Calculations on FrCsBaSrF$_6$ [F$\bar{4}$3m, #216] with GGA-PBEsol (remark: doubtful: the cell and its end members may not have kept one structure) yield an alloy formation enthalpy from the Fm$\bar{3}$m parent compounds Fr$_2$BaSrF$_6$ and Cs$_2$BaSrF$_6$ of 0.061 meV atom⁻¹.